First-principles data

GeS2 (amorphous), one triplet O2 molecule, at one cell's lowest site, centred 3.74 Å from the nearest atom of the undisturbed glass, closest contact O to S 3.37 Å by r²SCAN+rVV10 (remark: not checked against measurements; a learned potential made the glass; the search can miss sites where the gas takes an electron or reacts) → gas insertion energy E_ins (w.r.t. the free gas, negative for binding) -0.26 eV, zero-point vibrational energy (ZPVE) correction to the solution energy 0.01 eV
cubic W [Im-3m], vacancy-mediated iridium diffusion, on W's site, paired with a vacancy of W by r²SCAN → QTAIM charge of Ir in the ground-state configuration -1.27 e, magnetic moment of Ir in the lowest-energy state 0 μ_B, defect relaxation volume in the ground state -7.1 Å3, shortest Ir-W distance in the lowest-energy state 2.74 angstrom
NiF2(110) surface, reaction Ni(NMe2)* + F* + HNMe2(g) → Ni(NMe2)2* + HF(g) at a top Ni atom (originally bonded to 5 F), 1.20 nm² cell by HSE06-D3(BJ)//r²SCAN+rVV10 (remark: not checked against measurements) → reaction energy of ligand uptake 1.42 eV
wurtzite GaN [P63mc], Ca on Ga's site next to P on N's site, charge 0, spin 1/2, about C3v symmetry, nucleus: N with 4 Ga at 1.95 to 1.97 Å, 3.13 Å from the atom with the most spin, mean of 3 alike by r²SCAN on HSE06 geometries (remark: in a test radical the isotropic part was over 25% off the all-electron value) → isotropic part of the nitrogen-14 hyperfine tensor 8.57 MHz, ¹⁴N anisotropic hyperfine constant b (A∥ = a + 2b) 3.52 MHz
splitting of surface-bound SiBr3N(CH3)2 into surface-bound N(CH3)2 and SiBr3 on the Si-terminated (210) face of HfSi (b shortest, a longest) by harmonic transition-state theory on optB88-vdW//rev-vdW-DF2 (remark: the same calculation in rev-vdW-DF2 missed its lab check on barriers; the path may rise further; a lower path, on which other bonds change too, may exist; only an estimate, as no saddle converged) → 200 °C forward rate constant, log10(k/s⁻¹) 6.0, 300 °C forward rate constant, log10(k/s⁻¹) 6.9, 400 °C forward rate constant, log10(k/s⁻¹) 7.6, log10 of the backward rate constant in site⁻¹ s⁻¹ at 300 °C and unit coverages -7.1, log10 of the reaction probability per gas-surface collision at 300 °C -0.7
C6H6 adsorbed on Mo/Si-terminated tetragonal MoSi2(110) by optB88-vdW//rev-vdW-DF2 (remark: the same calculation in rev-vdW-DF2 missed its lab check) → Ead (negative = bound) -0.82 eV, reaction energy of formation from gaseous CH4 and gaseous H2 5.46 eV
Cl-terminated Si0.5Ge0.5(100)-(2×1) (one Cl per dimer atom), N atom (bonded to 3 H, and to Si of the surface; donating 2 H bonds to Cl) of intact adsorbed NH3, coverage 0.82 per nm² by r²SCAN ΔSCF on r²SCAN+rVV10 geometries (remark: one random arrangement of the alloy) → N 1s binding energy (referenced to the vacuum level of the adsorbate-free surface, calibrated to one measured line) 405.64 eV
t-phase Hf0.5Zr0.5O2 (space group P42/nmc) with 12.5 cation% Ce, clamped to the polar phase's (001) plane at 0% biaxial strain, in its own lowest orientation, one quasi-random Hf14Zr14Ce4O64 cell by HSE06 on r²SCAN+rVV10 geometries (remark: not checked against measurements) → energy of the highest filled state with respect to the polar Pca2_1 film's, with the anions as the alignment reference -0.18 eV, conduction band edge relative to that of the polar Pca21 film, with levels aligned at the anions 0.04 eV
indium adatom on rhodium (110) by GGA-PBEsol (remark: the same calculation in r2SCAN+rVV10 missed its lab check on barriers) → ΔE_hop, easy direction 0.358 eV, adatom migration barrier for hopping in the second most favorable direction 1.083 eV, Ea for exchange with a surface atom 0.909 eV
β-Si3N4(0001) with 6.0 × 10¹⁴ F/cm² and 6.0 × 10¹⁴ NH/cm², etch step (*N)SiF3 + HF(g) + H2O(g) → *NH + H2O(g) + SiF4(g) (HF breaking the last Si-N back bond, with H2O as the proton's relay; once the site has reacted with 2 HF), 1.50 nm² cell by transition-state theory on r²SCAN+rVV10 (remark: this method missed its lab check on barriers) → log₁₀ of the surface reaction rate constant k (s⁻¹) from the adsorbed state at 25 °C -8.7, log₁₀ of the surface reaction rate constant k (s⁻¹) from the adsorbed state at 250 °C -0.5, log₁₀ of the surface reaction rate constant k (s⁻¹) from the adsorbed state at 600 °C 3.7
orthorhombic ordered Mg0.5Zn0.5O [Pmc21], copper substituting for magnesium (Cu_Mg), an ordered alloy by r²SCAN with HSE06 band edges (remark: this method missed its lab check) → upper limit of the stable charge-state range 1 e, lowest stable charge state -1 e
amorphous In2O3, In atom (bonded to 5 O; 3.03 Å from the defect) at an O vacancy (charge +2; the missing O was bonded to 3 In; nearest metals In at 2.3 Å, In at 2.3 Å, In at 2.6 Å, In at 3.0 Å and In at 3.5 Å) by r²SCAN (remark: not checked against measurements; a learned potential made the glass; includes a lasting rearrangement of the glass; without the cell's charged background, about 0.2 eV higher per unit of positive charge; with the core hole its sign may differ) → initial-state indium 1s core-electron binding energy minus its mean value in the film without defects 0.17 eV, initial-state chemical shift of the In 1s XPS binding energy from the same atom's defect-free value -0.03 eV
α-cristobalite SiO2(101) with 4.9 single silanols per nm², band of the bend of OH bonded to Hf (mixed with the torsion of OH bonded to Si; one mode per cell) at the reacting site after the step Hf-O-H* + AlMe3 → Hf-O-AlMe2* + CH4 (earlier: HfCl4 binds at O-H and loses Cl as HCl, then H2O replaces the grafted group's Cl with OH, releasing HCl (three times)), 1.6 nm² cell by GGA-PBEsol (remark: not checked against measurements; the product may have lower forms; less sure, as it couples to atoms that were held) → infrared intensity I⊥ (per cell, field perpendicular to the surface plane) 6.2 km/mol
amorphous In-Ga-Zn oxide (In:Ga:Zn = 3:2:1), Ga atom (bonded to 5 O; 3.22 Å from the defect) at an O vacancy holding one H (charge -1; as H on metal; the missing O was bonded to 1 In, 1 Ga and 2 Zn; nearest metals Ga at 1.8 Å, Zn at 2.1 Å, In at 2.4 Å, Zn at 2.7 Å and Ga at 3.2 Å) by r²SCAN (remark: such values missed their lab check; a learned potential made the glass; it may ionize in a larger cell; metals trap two of the electrons, and in HSE06 such forms are almost never as stable as charge +1; the sign means little, as η is near 1) → C_Q(⁷¹Ga) -7.6 MHz, EFG asymmetry parameter η 0.95
cubic AlMo3 [Pm-3n], vacancy-mediated niobium diffusion, on Mo's site, paired with a vacancy of Mo by r²SCAN (remark: not checked against measurements) → solute–vacancy binding energy (positive = attractive) 0.17 eV
the reaction CH3OH* → CH3* + OH* on Ru(10-15) precovered with 1.8 (EtCp) per nm², 1.69 nm² cell by harmonic transition-state theory on optB88-vdW//rev-vdW-DF2 (remark: the same calculation in rev-vdW-DF2 missed its lab check on clean surfaces' barriers; any barrier to entering the layer is left out; only an estimate, as no saddle converged) → common logarithm of the reaction probability per surface collision from the gas phase at 300 °C, layer blocking not included -0.4